GeMg3O4 (space group R-3m) by PBEsol -> volume 10.3 Å³/atom
SnF4 (space group C2/c) by LC-ωPBE -> calculated band gap 10.54 eV
Li7In (space group P-1) by HSE06 -> density of states within about 0.2 eV of the Fermi level 0.291 states/eV per atom, shear modulus (Hill average) 9.17 GPa, Young's modulus (Hill average) 23.65 GPa, Poisson's ratio (Hill average) 0.290, longitudinal speed of sound in a polycrystal 4.187 km/s, transverse speed of sound in a polycrystal 2.277 km/s
Au2GeSe3 (space group Cmc21), ε_biax = -1.5% in the (100) plane by r2SCAN+D3(BJ) -> longest distance from Au to its first shell of neighbours 2.440 Å, strain normal to the (100) plane 2.822 %
PICl6 (space group P-421m), 2 GPa by LDA -> calculated smallest direct gap 2.280 eV
Pd8Zn2Pb (space group C2/m) by PET-OMat-S (machine-learned potential) -> formation energy -0.33 eV/atom
calcium selenite (space group P21/c) by MACE-MPA-0 (machine-learned potential) -> volume 15.1 Å³/atom
NbTe (space group P63/mmc) by PET-OMAD-S (machine-learned potential) -> shear modulus (Hill average) 65.55 GPa, Young's modulus (Hill average) 167.2 GPa, elastic constant C11 162.3 GPa, elastic constant C12 75.85 GPa, elastic constant C13 117.4 GPa, elastic constant C33 215.4 GPa
Ba4P2S (space group Fd-3m) by PBEsol+D3(BJ) -> calculated band gap 1.12 eV
Rb2TeSeS4 (space group P1), -1.2% uniaxial strain parallel to [001] by HSE03+SOC -> calculated smallest direct gap 1.843 eV
Ga2AlP3 (space group C222) by PET-OMat-S (machine-learned potential) -> formation energy -0.49 eV/atom
NbW (space group Amm2), +1.6% uniaxial strain along [001] by rSCAN -> calculated band gap 0.00 eV
Ni2CuIn (space group P4/mmm) by HSE06 (remark: doubtful) -> mean Fermi velocity 6.998 10⁵ m/s
W2Sn3Se10 (space group C2/m) by LDA (remark: doubtful: it includes the strain energy of another functional's geometry) -> formation energy -0.27 eV/atom
TaPtSi (space group P-62m) by PBEsol -> density of states within about 0.2 eV of the Fermi level 0.585 states/eV per atom, shear modulus (Hill average) 113.6 GPa, Young's modulus (Hill average) 294.7 GPa, elastic constant C11 394.5 GPa, elastic constant C12 179.8 GPa, elastic constant C13 173.4 GPa
TiIrCuIn (space group F-43m) by LDA -> volume 14.8 Å³/atom
SrPdSb (space group P63/mmc) by PBEsol -> formation energy -0.89 eV/atom
Nb3V5Pt (space group Imm2) by r²SCAN -> density of states within about 0.2 eV of the Fermi level 0.945 states/eV per atom
LaAu4Sn (space group F-43m) by MS0 (remark: doubtful: it includes the strain energy of another functional's geometry) -> formation energy -0.53 eV/atom
beryllia (space group P42/mnm), ε_biax = +2% in the (100) plane by SCAN -> onset of strong absorption (10 per μm) 8.579 eV, reflectance at 589 nm 6.365 %, refractive index at 589 nm 1.675, extinction coefficient at 589 nm 0.000, refractive index at 193 nm 1.810, extinction coefficient at 193 nm 0.000 [observed: unstrained BeO (hexagonal, P63mc): refractive index = 1.72 (at 589 nm)]
Hf2PtS6 (space group P-3m1) by PET-OMat-S+D3(BJ) (machine-learned potential) -> shear modulus (Hill average) 32.12 GPa, Young's modulus (Hill average) 78.21 GPa, elastic constant C11 158.0 GPa, elastic constant C12 37.71 GPa, elastic constant C13 14.88 GPa, elastic constant C33 45.39 GPa
AlB2N2P (space group P3m1), 2 GPa by HSE06 -> calculated band gap 0.97 eV
Au4Ga (space group I-42m) by LDA -> density of states within about 0.2 eV of the Fermi level 0.383 states/eV per atom
Sc2Cu2Ga (space group P4/mbm) by r²SCAN (remark: doubtful: the k-mesh, or the interpolation on it, may be too coarse) -> density of states within about 0.2 eV of the Fermi level 0.674 states/eV per atom